r2SCAN+rVV10 run on potassium bismuth hafnium sulfide (KBiHfS4) (Pmma), anion: S finished: reaction energy for hydrolysis to H2S = -0.83 eV per H₂O
r2SCAN meta-GGA run on CsCo2S3 (Cmcm), anion: S finished: reaction energy for hydrolysis to H2S = -0.26 eV per H₂O